Simulation summary

1. polar Pca2₁ phase of HfO₂ with 6.25 cat.% Y and 6.25 cat.% Ta, ε_biax = -2%, (001) film, one Hf₂₈Y₂Ta₂O₆₄ SQS, monodomain, axes: 1 long, 3 along P (P = 0 in fluorite): LDA (remark: not checked against measurements) e33 -0.96 C/m2, e31 -0.76 C/m2, e32 -1.41 C/m2, e15 0.03 C/m2, e24 0.89 C/m2